{"formula": "VNi3Te8", "case": "sheet, +0.75% biaxial strain in its plane", "xc": "LDA", "density of states within about 0.2 eV of the Fermi level [states/eV per atom]": 0.725, "spin polarisation near the Fermi level [%]": 18.62, "largest spin moment on one atom [μB]": 1.047}
{"formula": "AlCu", "sg": "R-3m", "case": "uniaxial ε_[0001] = +1.5%, ε⊥ = 0", "xc": "TPSS", "density of states within about 0.2 eV of the Fermi level [states/eV per atom]": 0.326, "mean Fermi velocity [10⁵ m/s]": 9.412}
{"formula": "InPPt2Y", "sg": "P4/nmm", "case": "15 GPa", "xc": "LDA", "density of states within about 0.2 eV of the Fermi level [states/eV per atom]": 0.513}
{"formula": "MoS3SeTa", "sg": "P3m1", "case": "uniaxial ε_[1-100] = +2%, ε⊥ = 0", "xc": "rev-vdW-DF2", "density of states within about 0.2 eV of the Fermi level [states/eV per atom]": 0.427, "energy relative to the unstrained cell [meV/atom]": 4.178, "uniaxial stress, positive in tension [GPa]": 3.624}